DFT results

crystal  space group  system  method  energy difference ΔE with respect to the unstrained lattice [meV per atom]  mean biaxial stress (tension positive) [GPa]
AgSe2O5  C2/c  -4.5% biaxial strain parallel to (001), zero out-of-plane strain  r2SCAN+D3(BJ)  19.06  -4.911
Tl2Cu2ZrSe4  C2/m  -1% equibiaxial strain in (001)  GGA-PBEsol  1.292  -0.869